Relaxed structures from a DFT study of Ir on Ti's site in TiO2 (P42/mnm)

They can include metastable forms, forms that only their symmetry keeps from distorting, and reference structures, such as a clean host or a free molecule. Many lattices were held, and may come from another functional. Learned potentials proposed many of the starting structures, and made any amorphous part.

A supercell with the defect (1 Ir, 96 O and 47 Ti atoms, charge +1, net moment 2 μB), relaxed in HSE06:
144
Lattice="0 9.1924 8.8595 9.1924 0 -8.8595 0 9.1924 -8.8595" pbc="T T T"
O 7.789 7.788 -14.764
O 8.299 5.492 -13.288
Ti 6.914 6.905 -13.261
O 5.493 8.299 -13.287
O 8.3 10.085 -13.276
Ti 9.188 4.597 -11.811
O 7.79 7.788 -11.809
Ti 4.607 9.176 -11.813
Ti 9.19 9.192 -11.784
O 5.999 10.599 -11.809
O 7.786 12.385 -11.81
O 8.297 5.486 -10.336
Ti 6.889 6.886 -10.323
O 5.489 8.295 -10.336
O 3.696 10.085 -10.333
O 8.301 10.085 -10.333
Ti 6.893 11.499 -10.342
O 5.488 12.898 -10.331
O 8.3 14.69 -10.334
O 7.788 3.186 -8.859
Ti 4.598 4.595 -8.858
O 5.999 5.997 -8.86
O 3.187 7.787 -8.86
O 7.786 7.785 -8.86
Ti 4.597 9.215 -8.858
O 5.999 10.596 -8.859
O 7.789 12.386 -8.859
Ti 9.174 13.799 -8.856
O 8.294 0.898 -7.355
Ti 6.883 2.298 -7.391
O 5.487 3.705 -7.382
O 3.706 5.486 -7.383
O 8.296 5.487 -7.383
Ti 2.313 6.884 -7.384
Ti 6.887 6.89 -7.391
O 0.899 8.293 -7.356
O 5.488 8.295 -7.383
O 3.696 10.085 -7.385
O 8.3 10.085 -7.387
Ti 6.892 11.497 -7.379
O 5.489 12.897 -7.387
O 8.301 14.689 -7.385
Ti 2.32 11.521 -7.345
Ti 6.866 16.078 -7.336
O 6.002 1.405 -5.903
O 3.192 3.191 -5.904
O 7.788 3.19 -5.903
Ti 4.599 4.593 -5.905
Ti 9.174 4.597 -5.904
O 1.407 6.001 -5.902
O 6.001 6 -5.904
O 3.191 7.786 -5.902
O 7.789 7.788 -5.91
Ti 4.604 9.189 -5.907
O 1.403 10.595 -5.903
O 5.998 10.599 -5.91
O 3.19 12.382 -5.914
O 7.786 12.386 -5.91
Ti 4.598 13.788 -5.904
O 6.003 15.195 -5.913
Ti 0.009 9.194 -5.849
Ti 6.909 6.911 -4.453
Ti 6.893 2.303 -4.427
O 5.488 3.705 -4.424
O 3.706 5.487 -4.423
O 8.299 5.492 -4.432
Ti 2.308 6.89 -4.427
O 0.894 8.298 -4.416
O 5.493 8.298 -4.431
O 3.701 10.086 -4.428
O 8.3 10.086 -4.444
Ti 2.282 11.474 -4.404
Ti 6.891 11.5 -4.427
O 0.895 12.892 -4.428
O 5.488 12.897 -4.436
O 3.705 14.679 -4.435
Ti 2.304 16.086 -4.427
Ti 4.596 4.596 -2.956
O 3.195 7.785 -2.95
O 7.79 7.789 -2.956
Ti 4.589 9.197 -2.953
Ti 9.191 9.193 -3.011
O 1.405 10.596 -2.95
O 6.003 10.598 -2.957
O 3.192 12.383 -2.956
O 7.788 12.382 -2.958
Ti 0.021 13.791 -2.952
Ti 4.591 13.791 -2.956
O 1.405 15.195 -2.957
O 6.002 15.192 -2.956
O 3.191 16.98 -2.957
O 3.191 3.189 -2.946
O 1.407 5.997 -2.95
O 6.004 6.003 -2.946
Ti 2.328 2.319 -1.518
O 0.893 3.695 -1.475
O 3.705 5.487 -1.472
Ti 2.299 6.884 -1.472
Ti 6.872 6.872 -1.515
O 0.893 8.299 -1.474
O 5.498 8.299 -1.475
O 3.706 10.088 -1.476
O 8.295 10.09 -1.505
Ti 2.299 11.498 -1.467
Ti 6.875 11.499 -1.472
O 0.898 12.897 -1.477
O 5.487 12.897 -1.477
O 3.706 14.679 -1.478
Ti 2.312 16.079 -1.461
O 0.899 17.487 -1.504
Ir 0.001 0.001 -0.001
O 1.352 1.352 0.001
O 3.173 3.172 0
Ti 0.007 4.584 0
Ti 4.604 4.603 -0.001
O 1.405 5.998 -0.001
O 6.02 6.019 -0.001
O 3.194 7.787 -0.001
O 7.841 7.84 -0.001
Ti 0.002 9.191 0
Ti 4.589 9.172 -0.002
O 1.407 10.599 0
O 6.006 10.597 0
O 3.195 12.386 0
O 1.406 15.198 -0.001
O 0.894 3.695 1.475
O 3.706 5.487 1.472
Ti 2.299 6.881 1.487
O 0.893 8.299 1.473
O 5.498 8.298 1.474
O 3.705 10.088 1.476
Ti 2.304 11.501 1.467
O 0.897 12.898 1.476
O 1.407 5.998 2.95
O 3.195 7.785 2.95
Ti -0.001 9.192 2.923
O 1.404 10.596 2.949
Ti 4.589 9.208 2.957
Ti 0.01 13.789 2.952
O 0.894 8.299 4.415
O 3.701 10.086 4.427
Ti 2.278 11.473 4.404
O 0.895 12.892 4.428
O 1.404 10.596 5.904
